When A15 IrV3 is calculated with DFT-r2SCAN, the intraband plasma frequency is 3.93 eV, the rms Fermi velocity ⟨v_F²⟩^(1/2) is 4.35 ×10⁵ m/s and the figure of merit ρ0λ is 14.1 ×10⁻¹⁶ Ω m². When SrPd2Au4 in I4/mmm is calculated with DFT-r2SCAN, the intraband plasma frequency is 3.85 eV, the rms Fermi velocity ⟨v_F²⟩^(1/2) is 5.68 ×10⁵ m/s, the figure of merit ρ0λ is 20.6 ×10⁻¹⁶ Ω m², the lowest plasma frequency ωp is 3.09 eV, the plasma frequency along the direction where it is highest is 4.18 eV and the product of bulk resistivity and mean free path (ρ0λ) along the optimal axis is 17.6 ×10⁻¹⁶ Ω m². When monoclinic Ce2K2S6V in C2/m is calculated with r2SCAN+rVV10, the centre of gravity of the occupied V 3d states with respect to the top of the valence band is -1.24 eV, the number of 3p electrons per sulfur atom in filled states is 4.7 and the centre of gravity of the occupied S 3p states with respect to the top of the valence band is -2.55 eV. When AgCuNi2F8 in Cmmm is calculated with DFT-HSE06, the calculated min. direct gap is 0.95 eV. When Mg14GaAl in Amm2 is calculated with DFT-r2SCAN, the zz component of the Ga electric-field-gradient tensor in its principal axis system is 2.09 ×10²¹ V/m², the asymmetry parameter of the electric field gradient at Ga is 0.21, the Ga quadrupolar coupling magnitude is 8.65 MHz, the position of the highest-frequency peak in the gallium NQR spectrum is 4.36 MHz, the zz component of the Al electric-field-gradient tensor in its principal axis system is 1.17 ×10²¹ V/m² and the asymmetry parameter of the electric field gradient at Al is 0.23. When tetragonal Au2F8Hg in P4/mcc is calculated with DFT-r2SCAN, the conduction-band density-of-states effective mass is 1.4 m_0, the NC (300 K) is 4.3e+19 per cm³, the energy separation between the two lowest conduction bands is 0.62 eV, the valence-band hole effective mass is 3.5 m_0, the mh* (DOS) is 6.7 m_0 and the VB effective density of states at 300 K is 4.4e+20 per cm³. When orthorhombic IrRhZr2 in Cmcm is calculated with DFT-r2SCAN, the real part of the dielectric constant at a wavelength of 633 nm is 2.5 and the imaginary part of the dielectric function at 633 nm is 21. When monoclinic KMnRbSSe2 in C2/m is calculated with DFT-r2SCAN (remark: With all its spins parallel, the crystal lies 31 meV per spin above this order in r2SCAN+rVV10, which is far less than in the model. So its spins don't follow the model, and none of these values can be relied on), the average spin moment ms per Mn site including the moments it induces is 2.63 μB. When orthorhombic Ca7N6Zr in Ibam is calculated with DFT-r2SCAN, the conduction-band effective mass is 0.46 m_0. We ran r2SCAN+U shifted to the HSE06 gap on triclinic MnO14P4V in P1 and found that its calculated E_onset − Eg is 0.03 eV, its E_onset (direct absorption, α = 10/μm) is 2.07 eV, its absorption coefficient at 589 nm from direct transitions is 14 per μm and its ideal PCE at 0.5 μm absorber thickness (direct transitions only) is 17.1 %. We ran DFT-r2SCAN on rhombohedral BCa2GaPt6 in R-3m and found that its ε″ (interband, 0.5 eV) is 27, its ε″ (interband, 0.75 eV) is 22, its ε″ (interband, 1 eV) is 19, its ε″ (interband, 1.25 eV) is 24, its ε″ (interband, 1.5 eV) is 28 and its ε″ (interband, 2 eV) is 19. When orthorhombic Pt3SiSr2 in Pmm2 is calculated with DFT-r2SCAN, the mean atomic volume is 23 Å³/atom. When orthorhombic Ca2In3Sn in Pmm2 is calculated with DFT-r2SCAN (remark: metallic, and in good metals electrons carry most of the heat), the B/G ratio is 2.98, the longitudinal elastic wave velocity (vl) is 3.29 km/s, the vt is 1.58 km/s, the average elastic wave velocity vm is 1.78 km/s, the TD is 177 K and the minimum lattice contribution to the thermal conductivity is 0.40 W/(m·K). When tetragonal FeMgMnO4 in P4122 is calculated with r2SCAN+U, the Mn quadrupolar coupling magnitude is 30.5 MHz, the position of the highest-frequency peak in the manganese NQR spectrum is 9.12 MHz, the zz component of the Fe electric-field-gradient tensor in its principal axis system is -0.45 ×10²¹ V/m² and the asymmetry parameter of the electric field gradient at Fe is 0.44. When tetragonal PbSe3Tl4 in P4/ncc is calculated with r2SCAN+rVV10 shifted to the HSE06 gap, the calculated E_onset − Eg is 0.85 eV, the E_onset (direct absorption, α = 10/μm) is 1.67 eV, the absorption coefficient at 589 nm from direct transitions is 35 per μm and the ideal PCE at 0.5 μm absorber thickness (direct transitions only) is 5.0 %. We ran DFT-r2SCAN on rhombohedral CaLa2Rh in R3m and found that its bulk modulus under hydrostatic loading is 21.7 GPa.